DFT results

* Y6Rh5Ga(001) (No. 71), d_slab = 14.5 Å: DFT (r2SCAN) (remark: doubtful) density of states within about 0.2 eV of the Fermi level 0.652 states/eV per atom
* TaWS2Se2 (Cm), sheet, 2 layers: r2SCAN+D3(BJ) density of states within about 0.2 eV of the Fermi level 0.430 states/eV per atom
* Ti4SiC2Sb(11-20) (No. 187), d_slab = 6.2 Å: DFT (PBEsol) density of states within about 0.2 eV of the Fermi level 0.647 states/eV per atom
* RhPd8 (No. 139): DFT (PBEsol) density of states within about 0.2 eV of the Fermi level 2.136 states/eV per atom